formula, symmetry, method, remark, result, observed
Li₂PbGeS₄ (101), I4̄2m, r2SCAN, -, ionization potential 5.44 eV, -
olivine LiMnAsO₄ (010), -, r2SCAN+U, -, surface energy 0.75 J/m², -
Cu₈InSn₃S₁₂, P1, B3LYP, -, net moment 0.00 μB per atom, -
AgAuCl₄ (110), C2/c, r2SCAN+D4, -, surface energy 0.24 J/m², -
GeSeS, P2₁/c, "the study of doping limits (r2SCAN+rVV10, against HSE06's band edges)", -, n-type doping limit below the conduction-band bottom -0.23 eV; p-type doping limit above the valence-band top -0.05 eV; lower doping limit -0.23 eV, -
ZrCu₂Si₂ (110), I4/mmm, r2SCAN, -, work function 4.56 eV, -
YCoW₂O₈, P1, r2SCAN+U, the magnetic order is undecided, net moment 0.17 μB per atom, -
CuCrO₄ (010), Cmcm, r2SCAN+U+rVV10, -, surface energy 0.45 J/m², -
MgS, F-43m, r2SCAN, -, energy of formation -1.65 eV per atom, MgS (Fm-3m): formation enthalpy = -347 kJ/mol (298 K)
Na₂MgBr₄ (010), Pbam, r2SCAN+rVV10, -, surface energy 0.29 J/m², -
Nd₃Ir (031), Pnma, r2SCAN, -, work function 3.08 eV, -
Rb2MgBr4, I4/mmm, HSE06, -, calculated band gap 5.04 eV, -